First-principles data

optB86b-vdW on r2SCAN geometries gives K diffusion via vacancies in Ni2Al3 (P-3m1) (on Al's site, paired with a vacancy of Al, rich limits set by the pure elements or spontaneous vacancies, ignoring other compounds) (remark: the same calculation in r2SCAN missed its lab check; an upper bound; diffusion in real samples may be far faster) an activation energy of diffusion with equilibrium vacancies, Ni-rich of 1.87 eV and an activation energy of diffusion with equilibrium vacancies, Al-rich of 2.90 eV.
optB86b-vdW on r2SCAN geometries predicts that Re diffusion via vacancies in tantalum nitride (P-62m) (on Ta's site, paired with a vacancy of Ta, rich limits set by the pure elements or spontaneous vacancies, ignoring other compounds) (remark: the same calculation in r2SCAN missed its lab check; may not be converged with the cell's size; diffusion in real samples may be far faster) has an activation energy of diffusion with equilibrium vacancies, Ta-rich of 6.05 eV and an activation energy of diffusion with equilibrium vacancies, N-rich of 3.37 eV.
r²SCAN gives Sb migration by the vacancy mechanism in TiSi2 (Fddd) (on Si's site, paired with a vacancy of Si, axes a < b < c, rich limits set by the pure elements or spontaneous vacancies, ignoring other compounds) (remark: this method missed its lab check; diffusion in real samples may be far faster) an activation energy of diffusion with equilibrium vacancies, Ti-rich of 2.10 eV and an activation energy of diffusion with equilibrium vacancies, Si-rich of 2.89 eV.
optB86b-vdW on r2SCAN geometries predicts that Nb diffusion via vacancies in Ta2AlC (P63/mmc) (on Al's site, paired with a vacancy of Al) (remark: the same calculation in r2SCAN missed its lab check; diffusion in real samples may be far faster) has an equilibrium-vacancy diffusion activation energy with μ_Al set to bulk Al of 4.19 eV.
optB86b-vdW on r2SCAN geometries gives Pt diffusion via vacancies in hafnium carbide (Fm-3m) (on C's site, paired with a vacancy of C, rich limits set by the pure elements or spontaneous vacancies, ignoring other compounds) (remark: the same calculation in r2SCAN missed its lab check; diffusion in real samples may be far faster) an activation energy of diffusion with equilibrium vacancies, Hf-rich of 3.74 eV and an activation energy of diffusion with equilibrium vacancies, C-rich of 5.16 eV.
r²SCAN predicts that diffusion of N-site Os via N vacancies in TiAlN2 (I41/amd) (an ordered alloy) (remark: this method missed its lab check; diffusion in real samples may be far faster) has a diffusion activation energy at the equilibrium vacancy concentration, N2 reference of 6.46 eV.
RPBE on r2SCAN geometries gives Re migration by the vacancy mechanism in RuTi (Pm-3m) (on Ti's site, paired with a vacancy of Ti, rich limits set by the pure elements or spontaneous vacancies, ignoring other compounds) (remark: the same calculation in r2SCAN missed its lab check; may not be converged with the cell's size; diffusion in real samples may be far faster) an activation energy of diffusion with equilibrium vacancies, Ru-rich of 5.04 eV and an activation energy of diffusion with equilibrium vacancies, Ti-rich of 6.52 eV.
optB86b-vdW on r2SCAN geometries predicts that Be diffusion via vacancies in trimolybdenum silicide (Pm-3n) (on Mo's site, paired with a vacancy of Mo, rich limits set by the pure elements or spontaneous vacancies, ignoring other compounds) (remark: the same calculation in r2SCAN missed its lab check; an upper bound; diffusion in real samples may be far faster) has an activation energy of diffusion with equilibrium vacancies, Mo-rich of 3.47 eV and an activation energy of diffusion with equilibrium vacancies, Si-rich of 3.06 eV.
RPBE on r2SCAN geometries gives Sn diffusion via vacancies in nickel monoaluminide (Pm-3m) (starting from Sn on Ni's site and a vacancy of Ni, whose lowest pair has Sn moved to Al's site, rich limits set by the pure elements or spontaneous vacancies, ignoring other compounds) (remark: the same calculation in r2SCAN missed its lab check; an upper bound; diffusion in real samples may be far faster) an activation energy of diffusion with equilibrium vacancies, Ni-rich of 2.78 eV and an activation energy of diffusion with equilibrium vacancies, Al-rich of 1.74 eV.
optB86b-vdW on r2SCAN geometries predicts that Pd migration by the vacancy mechanism in OsAl (Pm-3m) (on Os's site, paired with a vacancy of Os, rich limits set by the pure elements or spontaneous vacancies, ignoring other compounds) (remark: the same calculation in r2SCAN missed its lab check; an upper bound; diffusion in real samples may be far faster) has an activation energy of diffusion with equilibrium vacancies, Os-rich of 4.12 eV and an activation energy of diffusion with equilibrium vacancies, Al-rich of 3.38 eV.
r²SCAN gives Mo diffusion via vacancies in titanium silicon carbide (P63/mmc) (on Si's site, paired with a vacancy of Si) (remark: this method missed its lab check; diffusion in real samples may be far faster) an equilibrium-vacancy diffusion activation energy with μ_Si set to bulk Si of 3.15 eV.
r²SCAN gives Sb diffusion via vacancies in zirconium nitride (Fm-3m) (on Zr's site, paired with a vacancy of Zr, rich limits set by the pure elements or spontaneous vacancies, ignoring other compounds) (remark: this method missed its lab check; diffusion in real samples may be far faster) an activation energy of diffusion with equilibrium vacancies, Zr-rich of 5.65 eV and an activation energy of diffusion with equilibrium vacancies, N-rich of 3.43 eV.
PBEsol on r2SCAN geometries gives Li migration by the vacancy mechanism in TiSi (Pnma) (on Si's site, paired with a vacancy of Si, axes b < c < a, rich limits set by the pure elements or spontaneous vacancies, ignoring other compounds) (remark: the same calculation in r2SCAN missed its lab check; diffusion in real samples may be far faster) an activation energy of diffusion with equilibrium vacancies, Ti-rich of 3.72 eV and an activation energy of diffusion with equilibrium vacancies, Si-rich of 5.42 eV.
PBEsol on r2SCAN geometries gives Mg migration by the vacancy mechanism in Os (P63/mmc) (on Os's site, paired with a vacancy of Os) (remark: the same calculation in r2SCAN missed its lab check on differences between solutes) an activation energy for diffusion including vacancy formation, thermal equilibrium vacancies of 6.33 eV and an extrinsic diffusion activation energy (fixed vacancy concentration) of 2.85 eV.